Simulation summary

compound, space group, case, method, remark, net Bader charge [e], d_min(Ti-C) [Å], atomic magnetic moment [μ_B]
CTi (311), No. 225, "15.7 Å slab, cut between atomic planes 0.65 Å apart, with C outermost on one side and Ti on the other, reconstructed in a cell of 5.30 × 6.12 Å at 107°, on the side cut with Ti outermost, for the outermost Ti atom", r2SCAN, may depend on the slab's thickness; r2SCAN probably overstates the clean faces' magnetism, 1.33, 2.011, 0.37